Calculated properties

| Formula | Symmetry | Functional | Result |
|---|---|---|---|
| monoclinic Ge3 Ir1 Sc2 | Cm | r2SCAN | states at the Fermi level per eV per atom of its element (Sc 3d) 0.72; states at the Fermi level per eV per atom of its element (Ir 5d) 0.36; states at the Fermi level per eV per atom of its element (Ge 4s) 0.046; states at the Fermi level per eV per atom of its element (Ge 4p) 0.27 |
| tetragonal Al2 Cu1 Rh1 | P4/mmm | r2SCAN | field gradient Vzz (Al) -1.48 ×10²¹ V/m²; field gradient's asymmetry (Al) 0.69; quadrupole coupling size (Al) 5.25 MHz; highest NQR line (Al) 1.46 MHz |